Simulation summary

[r2SCAN] MgAg2TeSe4 (No. 74), -0.5% biaxial strain in the (010) plane: longest center-to-vertex distance in the Se coordination polyhedron = 2.890 Å, strain along the (010) plane normal = 0.544 %
[HSE06] Pb5SnS5Se (Pm), +2% uniaxial strain along [100]: longest center-to-vertex distance in the Se coordination polyhedron = 3.167 Å
[r2SCAN] YNbSe4 (C2/c), +1.5% biaxial strain in the (100) plane: longest center-to-vertex distance in the Se coordination polyhedron = 3.025 Å, strain along the (100) plane normal = -1.202 %
[r2SCAN] Hf4TeSe3 (No. 5), -1.6% biaxial strain in the (010) plane: longest center-to-vertex distance in the Se coordination polyhedron = 2.778 Å, strain along the (010) plane normal = 1.473 %
[HSE06] Na2ScBiSe2S2 (No. 10), +0.5% biaxial strain in the (001) plane: longest center-to-vertex distance in the Se coordination polyhedron = 2.981 Å, strain along the (001) plane normal = -0.357 %
[r2SCAN] ZnV2Se4 (No. 12), +1% biaxial strain in the (001) plane: longest center-to-vertex distance in the Se coordination polyhedron = 2.781 Å, strain along the (001) plane normal = -0.674 %
[r2SCAN+D3(BJ)] C18H14O2Se2 (No. 2), at 1 GPa: longest center-to-vertex distance in the Se coordination polyhedron = 1.875 Å, relative volume variation = -6.792 %
[PBEsol] Zn4SSe2Te (No. 25), at 1 GPa: longest center-to-vertex distance in the Se coordination polyhedron = 2.448 Å, relative volume variation = -1.514 %
[HSE06+D3] SbSe2 (No. 12), -2% biaxial strain in the (001) plane (remark: doubtful: the result may have an error that comes from the set-up or the analysis): longest center-to-vertex distance in the Se coordination polyhedron = 2.848 Å
[r2SCAN] Sb4SeTe5 (No. 44), at 3 GPa: longest center-to-vertex distance in the Se coordination polyhedron = 3.081 Å, relative volume variation = -5.713 %
[rev-vdW-DF2] NbCr2Se5S (No. 8), +1% uniaxial strain along [010]: longest center-to-vertex distance in the Se coordination polyhedron = 2.609 Å, mean transverse strain ε_trans = -0.229 %
[r2SCAN+D3(BJ)] AgSe2O5 (No. 15), -4.5% biaxial strain in the (001) plane: longest center-to-vertex distance in the Se coordination polyhedron = 1.835 Å, strain along the (001) plane normal = 6.097 %
[r2SCAN+rVV10] Sn2MnSe3S3 (Cm), +1.5% biaxial strain in the (001) plane: longest center-to-vertex distance in the Se coordination polyhedron = 2.677 Å
[r2SCAN+rVV10] beta-SnSe, +1% uniaxial strain along [001]: longest center-to-vertex distance in the Se coordination polyhedron = 3.016 Å, mean transverse strain ε_trans = -0.260 %
[r2SCAN] GeSe2 (No. 43), -1.2% biaxial strain in the (100) plane: longest center-to-vertex distance in the Se coordination polyhedron = 2.377 Å, strain along the (100) plane normal = 0.769 %
[HSE06] AgZnGaSe3 (No. 8), +1% uniaxial strain along [010]: longest center-to-vertex distance in the Se coordination polyhedron = 2.663 Å, mean transverse strain ε_trans = -0.294 %
[r2SCAN] Y7In2Se3 (C2/m), +1.5% biaxial strain in the (001) plane: longest center-to-vertex distance in the Se coordination polyhedron = 2.929 Å, strain along the (001) plane normal = -1.361 %
[r2SCAN] BiTeSe3 (No. 11), at 1.5 GPa: longest center-to-vertex distance in the Se coordination polyhedron = 3.248 Å, relative volume variation = -5.797 %
[PBEsol] Ga4S4SeTe (No. 12), at 3 GPa: longest center-to-vertex distance in the Se coordination polyhedron = 2.986 Å, relative volume variation = -4.271 %
[r2SCAN+D3(BJ)] C4H9NO2Se (No. 2), +0.5% uniaxial strain along [010]: longest center-to-vertex distance in the Se coordination polyhedron = 1.467 Å, mean transverse strain ε_trans = -0.124 %
[HSE06] Cd4SSe2Te (No. 38), at 2 GPa: longest center-to-vertex distance in the Se coordination polyhedron = 2.673 Å, relative volume variation = -3.649 %
[PBEsol] TeSe3O (No. 1), -1.5% biaxial strain in the (001) plane: longest center-to-vertex distance in the Se coordination polyhedron = 2.766 Å, strain along the (001) plane normal = 0.871 %
[r2SCAN+D3(BJ)] HfZrTi2S4Se4 (C2/m), at 3 GPa: longest center-to-vertex distance in the Se coordination polyhedron = 2.639 Å, relative volume variation = -6.904 %
[HSE06+D3] Mo3S4Se2 (No. 8), at 6 GPa: longest center-to-vertex distance in the Se coordination polyhedron = 2.486 Å, relative volume variation = -9.770 %